Simulation summary

r²SCAN with HSE06 band edges gives a Zn vacancy (V<sub>Zn</sub>) in ordered Mg<sub>0.25</sub>Zn<sub>0.75</sub>O in Pmn2<sub>1</sub> (site 2a at 0 0.83 0.5) a trap level E<sub>t</sub> − E<sub>v</sub> (-/2-) of 1.90 eV and a trap depth E<sub>c</sub> − E<sub>t</sub> (-/2-) of 1.31 eV.